Simulation summary

formula & system & theory & remark & energy change on moving the solute from a substitutional site in bulk Mo to the segregation site [eV] \\
\hline
Ta at the bcc Mo Σ9 (221)[11̄0] symmetric tilt GB & X_Mo substitutional at the GB, distance to GB plane 2.3 Å, one X atom per 0.89 nm² & r2SCAN meta-GGA & this method missed its lab check & 0.04 \\